compound; case; method; remark; result
(10-10) face of GaN whose topmost Ga atoms each carry one NH2 and whose topmost N atoms each carry one H; band of the bend of NH bonded to three Ga (12 modes per cell), 1.0 nm² cell; GGA-PBEsol; -; harmonic vibrational frequency (intensity-weighted average) 995 cm⁻¹
Hf(MeCp)2Me(OMe) adsorbed on hydroxylated α-Al2O3(0001), with 15.3 bridging OH per nm²; coverage 0.73 per nm², intact; RPBE-D3//r2SCAN+rVV10; not checked against measurements; adsorption energy (negative if bound) -1.10 eV